Within RPBE ΔSCF on r²SCAN+rVV10 geometries, a surface Cu atom (bonded to H and 9 Cu; 0.1 Å above the adsorbate-free surface's top heavy atom; one of 3 alike) beside the adsorbed product of the step B2H6 → H* + B2H5* (B2H6 dissociates at its B-H bond) on clean Cu(111) surface (surface coverage 1.14 nm⁻²) (remark: its lab check passed, but had no case like this; the product may have lower forms) is found to have a Cu 2p3/2 binding energy (referenced to the Fermi level, calibrated to one measured line) of 932.70 eV and a binding energy offset of the copper 2p3/2 photoemission peak from the substrate's own peak of -0.11 eV. Cl migration by the interstitial mechanism in Au in Fm-3m (under 1 bar of Cl2, as if the solution stayed dilute and no compound formed) was studied in r²SCAN + harmonic transition-state theory (remark: not checked against measurements; the small cell strains the interstitial, raising its energy; the small cell strains the saddle, raising its energy; the barrier differs much at the rougher settings that chose the path), where its log₁₀[Φ/(atoms m⁻¹ s⁻¹)] at 100 °C equals -26.9, its log₁₀[Φ/(atoms m⁻¹ s⁻¹)] at 400 °C equals -6.6 and its log₁₀[Φ/(atoms m⁻¹ s⁻¹)] at 800 °C equals 2.8. Within rev-vdW-DF2, the reaction CH3C(CH2)O* → CH3C(CH)O* + H* on Pt(111) (remark: this method missed its lab check) is found to have a forward activation barrier from the adsorbed reactant of 0.56 eV. Within PBE0-D3(BJ)/SMD//B3LYP-D4, the aqueous cleavage of the Al-O bond of Al(OH)2(H2O)-OSi(OH)3 (a cluster model of a silicate of Al) by H2O2 (keeping its O-O bond) (3 further explicit waters, etchant at 1 mol/L, a path on which the metal first binds the new group) (remark: this method missed its lab check; includes the metal's uptake of water; the metal may hold too few waters; forms with a further bridge, which can be much lower, were left out) is found to have a ΔG‡ for H transfer via TS3 measured from the separated reactants at 25 °C of 30.0 kJ mol⁻¹. A surface Zr atom (bonded to 6 O, and to F of the adsorbate; 1.6 Å below the adsorbate-free surface's top heavy atom; one of 3 alike) beside the adsorbed product of the step WF5* → WF4* + F* (earlier: WF6 dissociates at its bond to F) on bare monoclinic-phase ZrO₂ (1̄11) substrate (surface coverage 0.75 nm⁻²) was studied in HSE06 ΔSCF on r²SCAN+rVV10 geometries (remark: its lab check passed, but had no case like this; the product may have lower forms; less sure for a transition metal in a compound), where its binding energy offset of the zirconium 3d5/2 photoemission peak from the substrate's own peak equals 0.34 eV. Mo incorporated on the In sublattice paired with C incorporated on the O sublattice (Mo_In–C_O) in bixbyite In₂O₃ (charge +1, on the In site with 6 O at 2.13 to 2.23 Å, atom: Mo with 1 C at 1.78 Å and 5 O at 1.95 to 2.43 Å, part of the defect) was studied in r²SCAN ΔSCF (remark: such values missed their lab check, which had only other elements; less sure, as charge may have moved towards the hole), where its Mo 3d core-level binding energy shift relative to substitutional Mo on the In site in charge state +3 equals -2.76 eV and its Mo 3d XPS shift due to final-state effects (referenced to molybdenum substituting for indium in the +3 charge state) equals 0.04 eV. Se on O's site in ZnInGaO4 in R3m (ordered model, (1 Ga + 3 Zn)-coordinated O site, neutral, 1e20 defects/cm³) was studied in PBEsol (partly with r²SCAN force constants) + T-matrix and Boltzmann transport (remark: the same calculation in r2SCAN missed its lab check; the real, disordered material conducts heat much less well), where its defect contribution to the mean phonon scattering rate at 1.5 THz equals 5.8 ns⁻¹. One impact of a neutral 25 eV Ar atom on amorphous SiO2 with 4.1 Si-CH3 per nm² (incident along the normal, on a line that passes 1.54 Å from O 3.2 Å below the top and 1.40 Å from O 5.8 Å below the top, slab at 0 K) was studied in r²SCAN molecular dynamics (remark: one trajectory, not a mean; a learned potential made the glass), where its maximum depth d_max of Ar below the topmost host atom (negative above it) equals 4.80 angstrom, its r_min(projectile–C) over the trajectory equals 3.19 angstrom, its r_min(projectile–H) over the trajectory equals 2.20 angstrom, its r_min(projectile–O) over the trajectory equals 1.88 angstrom and its r_min(projectile–Si) over the trajectory equals 1.68 angstrom. Within LC-ωPBE-D3(BJ)/SMD//B3LYP-D4, the aqueous cleavage of the Si-O bond of Si(SiH3)3-OH (a cluster model of silicon) by F⁻ (3 additional explicit H₂O, etchant at 1 mol L⁻¹, associative reaction path) (remark: this method missed its lab check) is found to have a Gibbs free energy of the product complex relative to the separated reactants at 25 °C of 91.6 kJ mol⁻¹. H-doped Σ5 (210)[001] symmetric tilt grain boundary in fcc Al (interstitial impurity, 5.61 impurity atoms per nm²) was studied in LAK + Landauer transport (remark: the same calculation in r2SCAN missed its lab check on pure metals' clean boundaries; the solute changed the boundary's structure; may not be converged), where its excess specific resistance relative to the clean boundary equals 0.153 fΩ m², its specific resistance equals 0.603 fΩ m², its electron reflection coefficient R (mean) equals 45.5 % and its Landauer conductance per unit area equals 0.7550 ×10¹⁵ S/m². Within r²SCAN ΔSCF on r²SCAN+rVV10 geometries, a C atom (bonded to H and 2 O) of intact adsorbed HCOOH on fluorinated anatase TiO₂ (101) with 5.2 terminal F per nm² plus 5.2 bridging F per nm² (surface coverage 0.86 nm⁻²) (remark: its lab check passed, but had no case like this; less sure, as electrons probably drifted into a level that the hole pulls down) is found to have a C 1s binding energy (referenced to the vacuum level of the adsorbate-free surface, calibrated to one measured line) of 296.08 eV. the reactant complex of the gas-phase ligand exchange Sc(acac)3 + AlH3 → ScH(acac)2 + AlH2(acac) (singlet; acac: acetylacetonate) was studied in PBE0-D3(BJ)//ωB97X-D3(BJ) (remark: not checked against measurements), where its relative enthalpy at 298 K (vs. separated reactants) equals -102.3 kJ mol⁻¹.